First-principles data

[r²SCAN with semicore states] amorphous In-Ga-Zn oxide (In:Ga:Zn = 1:1:4), In atom (bonded to 5 O at 2.08 to 2.22 Å), defect-free, quenched sample 5 (remark: such values missed their lab check, which had only other elements; a learned potential made the glass): C_Q (e²qQ/h) of ¹¹⁵In = -229 MHz
[LAK on r²SCAN geometries] amorphous indium gallium oxide with an atomic In:Ga ratio of 3:1, In atom (bonded to 6 O at 2.10 to 2.36 Å) (the 3rd highest in coupling of 3 such), defect-free, quenched sample 8 (remark: such values missed their lab check, which had only other elements; a learned potential made the glass): C_Q (e²qQ/h) of ¹¹⁵In = -191 MHz
[LAK on r²SCAN geometries] amorphous indium zinc oxide with an atomic In:Zn ratio of 1:1, In atom (bonded to 6 O; 3.89 Å from the defect) at an O vacancy with one H 2.0 Å away (charge -1; as H on metal; the missing O was bonded to 1 In and 3 Zn; the metals nearest to the vacant site are In at 1.6 Å, Zn at 1.9 Å, Zn at 2.1 Å, Zn at 2.6 Å and Zn at 3.3 Å) (remark: such values missed their lab check, which had only other elements; a learned potential made the glass; it may ionize in a larger cell; metals trap two of the electrons, and in HSE06 such forms are almost never as stable as charge +1): C_Q (e²qQ/h) of ¹¹⁵In = 88 MHz
[r²SCAN] amorphous In-Ga-Zn-O (In:Ga:Zn = 2:1:3), In atom (bonded to 5 O; to 6 O without the defect; 2.58 Å from the defect) at an O vacancy (charge 0; the missing O was bonded to 3 In and 1 Zn; nearest metals In at 1.7 Å, Zn at 1.9 Å, In at 2.5 Å, In at 2.6 Å and In at 3.2 Å) (remark: such values missed their lab check, which had only other elements; a learned potential made the glass; includes a lasting rearrangement of the glass): C_Q (e²qQ/h) of ¹¹⁵In = -170 MHz, electric-field-gradient (EFG) asymmetry η = 0.49